Calculated properties

## ordered AlSb₀.₇₅As₀.₂₅ in #215, Na_Al center, ordered alloy
r²SCAN+rVV10 with HSE06 band edges results
remark: not converged with the cell's size; spin-orbit coupling matters here, and is left out
transition level above valence band (0/-1): 0.37 eV
transition level below conduction band (0/-1): 1.05 eV

## reaction Ru(acac)2(CO)2* → Ru(CH3C(O)CC(CH3)O)(acac)(CO)2* + H* on Al-terminated RuAl(100) precovered with 1.9 CH3CH(CH2)CH3 per nm², 1.61 nm² cell, acac: acetylacetonate
harmonic transition-state theory on optB88-vdW//rev-vdW-DF2 results
remark: the same calculation in rev-vdW-DF2 missed its lab check on clean surfaces' barriers; may be too fast, as any rise to the separated fragments isn't counted
log10 of the forward rate constant in s⁻¹ (200 °C): 0.6
log10 of the forward rate constant in s⁻¹ (300 °C): 2.7
log10 of the forward rate constant in s⁻¹ (400 °C): 4.2

## O interstitial (O_i) near the interface, o-Hf₀.₅Zr₀.₅O₂(100) on a-SiO₂, 1.6 Å into the orthorhombic Hf0.5Zr0.5O2 from interface 2, bonded to 2 Hf + 1 O + 1 Zr at charge +2, bonded to 1 Hf + 2 Zr at charge -2
HSE06 results
remark: one site in one model
net spin moment (charge state +1): 1 μB
length of the O atom's shortest bond, to O (charge state +1): 1.310 Å
intrinsic atomic orbital (IAO) charge of the O atom (charge state +1): -0.12 e
largest Hirshfeld spin of one atom, on O (charge state +1): 0.58 μB

## hydroxylated α-cristobalite SiO₂(101) with 4.9 single silanols per nm², etch step (*NH)3SiF + HF(g) + NH3(g) → (*NH)2SiF2 + *NH2 + NH3(g) (HF breaking the Si-N back bond, with NH3 as the proton's relay; NH in place of three of the site's O neighbours), A = 1.63 nm² per surface cell
rev-vdW-DF2//r²SCAN+rVV10 results
remark: not checked against measurements; a proton is already shared or passed in the adsorbed state
co-adsorption energy of both molecules before reaction (negative if bound): -1.55 eV

## ferroelectric orthorhombic HfO₂, N_O-Sr_Hf pair, charge 0, spin 1/2, on the O site with 3 Hf at a mean 2.10 Å, about C1 symmetry, nucleus: Hf with 7 O at 1.99 to 2.66 Å and 1 N at 2.17 Å, 2.17 Å from the atom with the most spin
HSE06 results
remark: the electron may be partly the host's own; the isotropic part lacks core polarization
isotropic ¹⁷⁷Hf hyperfine coupling a: -15.8 MHz
axial ¹⁷⁷Hf hyperfine coupling b (A∥ = a + 2b): 0.94 MHz

## clean AlN(10-10), C atom (bonded to 3 H and C; 2.4 Å above the adsorbate-free surface's top heavy atom; one of 2 alike) of intact adsorbed AlEt3, surface coverage 1.08 nm⁻²
r²SCAN ΔSCF on r²SCAN+rVV10 geometries results
remark: its lab check passed, but had no case like this; partly dissociated, with a bond stretched by over 18%; at best metastable, as a reacted form is lower
core-level C 1s binding energy (from the vacuum level of the adsorbate-free surface, calibrated to one measured line): 289.85 eV

## 4H-SiC, complex of B incorporated on the Si sublattice and vanadium incorporated on the Si sublattice, 4H polytype, charge state 0, first Si site: 4 C neighbours at 1.89–1.90 Å, second Si site: 4 C neighbours at 1.88–1.89 Å
r2SCAN results
Bader charge of C (one atom 1.1 Å from the defect's centre): -2.12 e
Bader charge of C (one atom 1.9 Å from the defect's centre): -2.57 e
Bader charge of C (mean over 2 atoms 2.5 Å from the defect's centre): -2.35 e
Bader charge of Si (mean over 2 atoms 2.6 Å from the defect's centre): 2.71 e
Bader charge of C (mean over 2 atoms 2.8 Å from the defect's centre): -2.58 e
Bader charge of C (one atom 3.3 Å from the defect's centre): -2.37 e

## amorphous GeSe, reaction Ge-Ge + CH3OH → Ge-OCH3 + H-Ge of one molecule with one Ge-Ge bond, at one 2.52 Å bond picked for a low transition state and for a low product, with the attacked Ge bonded to 3 Se and 1 Ge, and the leaving Ge to 2 Se and 2 Ge at angles of 96°, 102° and 140° to the bond
PBE0-D3(BJ) on r²SCAN+rVV10 geometries results
remark: a learned potential made the glass; a higher saddle may lie on the way
calculated gap of the cell at Γ (at the transition state): 1.88 eV

## non-crystalline Si₃N₄ with surface concentrations [NH₂] = 4.3 nm⁻² and [NH] = 4.3 nm⁻², etch step (*N)2SiF2 + HF(g) → (*N)SiF3 + *NH (HF breaking the Si-N back bond; once the site has reacted with 1 HF), Si site with initial bond lengths Si-F 1.59, 1.60 Å and Si-N 1.72, 1.73 Å, breaking the 1.72 Å bond, 1.16 nm² cell
r²SCAN+rVV10 results
remark: its edge-sharing tetrahedra may be unusually reactive; one patch of a glass that a learned potential made; one site of one small amorphous model; the surface is metastable, as it has a lower form
length of the new Si-F bond in the product: 1.64 Å
length of the new N-H bond in the product: 1.01 Å

## clean (1-102) facet of α-phase Al₂O₃, ordered monolayer of the thiol C10H5F17S (R-SH → RS* + H*, R = 1H,1H,2H,2H-perfluorodecyl, H* on a surface anion), packing density 2.74 molecules/nm², 2 per supercell
BEEF-vdW on rev-vdW-DF2 geometries results
remark: this kind of calculation missed its lab check; such changes were mostly too negative
change in work function on coating (the step in the vacuum level, with no band bending): 0.60 eV

## gaseous MnCp(C2Me2)(CO), name: (2-butyne)(carbonyl)(cyclopentadienyl)manganese
binary-encounter-Bethe (BEB) theory on G0W0 levels//ωB97X-D3(BJ) results
remark: not checked against measurements; a ground state's spin is unsure
total electron-impact ionization cross section at 8 eV: 0.238 Å²
total electron-impact ionization cross section at 10 eV: 1.08 Å²
total electron-impact ionization cross section at 12 eV: 2.56 Å²
total electron-impact ionization cross section at 15 eV: 5.22 Å²
total electron-impact ionization cross section at 20 eV: 11.4 Å²
total electron-impact ionization cross section at 30 eV: 20.5 Å²

## molybdenum (211) surface, bare before adsorption, with 8.3 × 10¹⁴ N atoms/cm² adsorbed, reaction 1/2 N2(g) → N(surface), A = 0.97 nm² per surface cell
RPBE//r²SCAN+rVV10 results
remark: r2SCAN+rVV10 missed its lab check; a rebuilt layer, which a real surface needn't reach; r2SCAN+rVV10's magnetism here may be an artefact
mean reaction energy (from zero up to this coverage): -1.15 eV
mean reaction energy (from 6.2 per nm² up to this coverage): -1.23 eV

## alpha-quartz GeO2 in P3121, Hf on Ge's site, charge +1, spin 1/2, about C1 symmetry, nucleus: Ge with 4 O at 1.72 to 1.74 Å, 4.33 Å from the atom with the most spin
r²SCAN on HSE06 geometries results
remark: the sign means little, as η is near 1
quadrupole coupling eQVzz/h of ⁷³Ge: -9.84 MHz

## Ir in #225, cleavage fracture along a (111) sheet of H_i defects, 5.21 H atoms/nm² (1 per 3 primitive surface cells), charge-neutral supercell, cleaved between atomic layers 2.22 Å apart
RPBE on rescaled r²SCAN geometries results
remark: not checked against measurements
change in the rigid work of separation per H atom (from the pure crystal's): -1.29 eV
peak traction (in rigid separation, estimated at r2SCAN's peak opening): 30.2 GPa
relative change in the peak traction (from the pure crystal's, estimated at r2SCAN's peak opening): -19.7 %

## amorphous indium gallium zinc oxide with an atomic ratio of In:Ga:Zn = 1:1:2, O atom (neighbours Ga at 1.79 Å (which has 4 O), Zn at 1.97 Å (4 O), In at 2.06 Å (5 O); 2.7 Å from the defect) at an O vacancy (charge +2; the missing O was bonded to 2 Ga and 1 Zn; nearest metals Zn at 2.6 Å, Ga at 2.9 Å, Ga at 3.0 Å, Zn at 3.1 Å and Zn at 3.2 Å)
LAK on r²SCAN geometries results
remark: such values missed their lab check; a learned potential made the glass; includes a lasting rearrangement of the glass
quadrupole coupling C_Q of ¹⁷O: 4.27 MHz
field-gradient asymmetry η: 0.23

## ScF₃(100), fivefold site, ligand transfer F* + Zn(CH3)2 → CH3* + ZnF(CH3), which hands CH3 to a top Sc atom (originally bonded to 5 F), A = 1.62 nm² per surface cell
HSE06-D3(BJ)//r²SCAN+rVV10 results
remark: not checked against measurements
adsorption energy before reaction (negative if bound): -1.09 eV
reaction energy (from the separated reactants to the separated products, in the surface's lowest form found): 1.85 eV

## ordered In₀.₅Ga₀.₅As, Ga primary knock-on atom (PKA), CuAu-type ordered zincblende, As_4 first-neighbour shell, 144 atoms, T = 0 K, direction about 3° from [100] and 51° to the closest bond, passing 1.9 Å from the As atom 4.5 Å ahead, one MD run with a 17.2 eV recoil
HSE06 on r²SCAN geometries results
remark: not checked against measurements
potential energy over the perfect crystal's (at the trajectory's highest frame): 14.09 eV

## Co(CH₂CHCH₂)(CO)₃ + SiHCl₃ → Co(SiCl₃)(CO)₃ + CH₃CHCH₂ (silylation, gas phase)
ωB97X-D3(BJ) results
remark: an atom bridges the metal and another atom in the product
reaction entropy at 298 K and 1 bar: 17.8 J/(mol K)
zero-point contribution to the reaction enthalpy: 0.7 kJ/mol

## S-substitutional Si in freestanding ML 1T-PtS₂
dielectric-dependent range-separated hybrid r²SCAN results
remark: the same atoms are lower as another defect; such values missed their lab check
transition level above valence band (+1/0): 0.40 eV
transition level below conduction band (+1/0): 2.76 eV
transition level relative to the vacuum level (+1/0): -6.86 eV
transition level above valence band (0/-1): 2.19 eV
transition level below conduction band (0/-1): 0.97 eV
transition level relative to the vacuum level (0/-1): -5.07 eV

## Si in #227, substitutional Hf on the Si site at the 30° Shockley partial dislocation, Burgers vector 1/6⟨112⟩, line along ⟨110⟩, glide plane (111), core structure: glide set, with its core atoms paired along the line, one defect per 15.4 Å of line
r2SCAN results
distance from Hf to its nearest atom (in the bulk, charge 0): 2.58 Å
Löwdin charge of Hf (in the bulk, charge 0): 0.87 e
relaxation volume (in the bulk, charge 0): 14.7 Å³

## reaction Zr(CH3O)(MeCp)2(CH3)(g) + 3 Al(CH3)3(g) → ZrAl3(s) + 7/3 cyclo[C(CH2)CHCHCHCH](g) + CO(g) + 1/2 H2(g) + 8 CH4(g)
RPBE//rev-vdW-DF2 results
remark: this method missed its lab check, putting depositions too far uphill
electronic reaction energy: 0.61 eV
reaction free energy with each gas at 1 bar (200 °C): -3.70 eV
reaction free energy with each gas at 1 bar (300 °C): -4.53 eV
reaction free energy with each gas at 1 bar (400 °C): -5.33 eV

## O dangling bond (backed by one Si) with added H near the interface of amorphous SiO2 on monolayer MoS2, a-SiO₂ side of interface 1, d = 1.1 Å
r²SCAN+rVV10 results
remark: one site in one model; a lower structure may be missing; the same calculation in HSE06 missed its lab check
binding energy (positive if bound) relative to a free H atom (Fermi level at the VBM of monolayer MoS2): 5.11 eV
binding energy (positive if bound) relative to a free H atom (Fermi level at mid-gap of monolayer MoS2): 4.25 eV
binding energy (positive if bound) relative to a free H atom (Fermi level at the CBM of monolayer MoS2): 3.38 eV

## Al(CH3)3 adsorbed on Al-terminated Al3Ti(110) precovered with 6.4 I per nm², 1.4 nm² cell
optB88-vdW//rev-vdW-DF2 results
remark: the same calculation in rev-vdW-DF2 missed its lab check on clean surfaces; an adsorbed state may be short-lived; the layer has a lower arrangement that the search missed; it binds differently on the clean surface
change in adsorption energy from the clean surface (positive if weaker): 0.26 eV

## F⁻-induced Si–O bond scission in the SiO₂ model cluster Si(OSiH₃)(OH)₂-OSiH₃ in water, 1 additional explicit water molecule(s), etchant 1 mol/L, associative pathway
r²SCAN-D4/SMD//B3LYP-D4 results
remark: this method missed its lab check; the change with temperature is unreliable; with so few waters the barrier may be far off
log10 of the Eyring rate per bond in s⁻¹ (80 °C, 1 mol/L of etchant): 5.8